Formula & Case & Method & Remark & Result \\
\hline
free pair of neutral silicon and antimony atoms & lowest state found, E(AB) − E(A) − E(B) & scalar-relativistic ωB97M-V & not checked against measurements; the basis may hold a barely bound electron too tightly & interaction energy (0.4 Å apart) 2495.6 eV \\
fluorinated anatase TiO₂(101), with 10.3 F per nm² & reaction Ti* + 4 F* + 3 HCl(g) → Ti vacancy + TiFCl3(g) + 3 HF(g) at a top Ti atom (originally bonded to 4 O and 2 F), in-plane supercell area: 1.16 nm2 & ωB97M-V//r2SCAN+rVV10 & r2SCAN+rVV10 missed its lab check on which materials etch & overall reaction energy per atom removed 4.33 eV \\
perovskite SrTiO₃ with 1 Sr replaced by La and 1 Ti by Al in a supercell of 4 formula units & lowest arrangement found, (111) film at 0% biaxial strain, space group P1, pseudocubic axes a ≤ b ≤ c, single domain at 0 K and fixed strain & DFT-PBEsol & the same calculation in r2SCAN+rVV10 missed its lab check; functionals disagree on how polar it is; for one orientation of the dopants; the cell is polar, so this may be a frozen ferroelectric's response; omits the quantum motion that keeps real SrTiO3 non-polar & lowest principal static permittivity 65.3; middle principal static permittivity 105; highest principal static permittivity 171 \\
amorphous SiO₂ film surface with an areal OH density of 4.1/nm² & reaction O-H* + HfCl4 → O-HfCl3* + HCl at a full inhibitor layer of trimethoxy(propyl)silane (bound by Si(nPr)(OMe)3 + H* → SiC5H13O2* + CH4O; 2.8 per nm²), 1.45 nm² periodic slab model & r2SCAN+rVV10 & not checked against measurements; one patch of a glass that a learned potential made; the separated products may be too high; the slab has a lower form & reaction energy (from the separated reactants to the separated products) 0.47 eV \\